Computed values

## WTiO₄ (Cmmm, orthorhombic), at 8 GPa
DFT-PBEsol results
lattice parameter along the a axis: 6.564 angstrom
lattice constant b: 6.779 angstrom
lattice constant c: 2.807 angstrom
ρ: 7.864 g/cm3
avg. NN distance rNN: 1.946 angstrom
shortest W–X distance (X in the first shell): 1.935 angstrom